Simulation summary

HSE06 on r²SCAN geometries predicts that an H atom (of a hydroxyl; nearest O at 0.972 and 2.16 Å; its O has Ga at 1.90 Å (which has 4 O), In at 2.27 Å (6 O), In at 2.35 Å (6 O)) at interstitial H (charge +1; as a hydroxyl; nearest metals Ga at 2.3 Å, In at 2.6 Å, Ga at 2.7 Å, In at 2.9 Å and In at 2.9 Å) in amorphous InGaO_x (In/Ga = 1/5) (remark: such values missed their lab check, which had only other elements; a learned potential made the glass) has a ²H QCC (C_Q) of 0.277 MHz and an electric field gradient asymmetry parameter of 0.08.
DFT (r2SCAN) gives an H atom (neighbours Ga at 1.61 Å (which has 3 O), Zn at 1.78 Å (4 O); nearest O at 2.60 and 2.65 Å) at an O vacancy holding one H (charge +1; as H on metal; the missing O was bonded to 1 Ga and 3 Zn; nearest metals Zn at 1.9 Å, Ga at 2.0 Å, Zn at 2.0 Å, Zn at 2.4 Å and Zn at 3.1 Å) in amorphous GaZnO_x (Ga/Zn = 1/5) (remark: such values missed their lab check, which had only other elements; a learned potential made the glass) a ²H QCC (C_Q) of 0.071 MHz and an electric field gradient asymmetry parameter of 0.33.